DFT results

- Au4In3SnSb4 (Cm, no. 8), neutral indium-site vacancy (next to 4 Au, 3 Sb and 3 Sn), 36-atom simulation cell: DFT-PBEsol density of states N(E) averaged over approximately EF ± 0.4 eV 0.375 states/eV per atom
- Fe6B2Si (Immm, no. 71), osmium on the iron site (10-fold site), 1 out of 24: HSEsol density of states N(E) averaged over approximately EF ± 0.4 eV 0.332 states/eV per atom, spin polarisation in the vicinity of the Fermi level -26.19 %, total spin moment ms of the cell 61.74 μ_B, max. atomic spin moment ms 2.964 μ_B
- Sc2Pd2Sn (P4/mbm, no. 127): DFT-PBEsol density of states N(E) averaged over approximately EF ± 0.4 eV 0.515 states/eV per atom, GH 38.01 GPa, E_VRH 102.7 GPa, elastic modulus C11 169.6 GPa, elastic modulus C12 89.30 GPa, elastic modulus C13 94.88 GPa
- FeNi3P2 (C2/c, no. 15), neutral nickel-site vacancy (6-fold site), 24-atom simulation cell: DFT-r2SCAN density of states N(E) averaged over approximately EF ± 0.4 eV 0.460 states/eV per atom